DFT results

Crystal & Case & Functional & Remark & Molecular adsorption energy (negative if bound) [eV] \\
\hline
OH-terminated amorphous SiO$_2$ (4.1 OH nm⁻²) & tetrakis(dimethylamido)titanium adsorbed, cell footprint 1.45 nm² & HSE06-D3(BJ)//r2SCAN+rVV10 & not checked against measurements; one patch of a glass that a learned potential made; the slab has a lower form & -1.28 \\